First-principles data

Zr4VIrGa2 (I4/mmm)
functional: r2SCAN meta-GGA
remark: doubtful: the cell and its end members may not have kept one structure
formation energy referenced to the I4/mmm phases of Zr5IrGa2 and V5IrGa2: -67.76 meV atom⁻¹